Calculated properties

According to DFT (r2SCAN), hexagonal Hf2 Y1 Zn6 [P6/mmm, hexagonal] (remark: metallic, and in good metals electrons carry most of the heat) has a bulk over shear modulus of 1.54, a longitudinal sound speed of 4.68 km/s, a transverse sound speed of 2.76 km/s, a mean sound speed of 3.06 km/s, a Debye temperature of 351 K and a minimum lattice thermal conductivity of 0.84 W/(m K).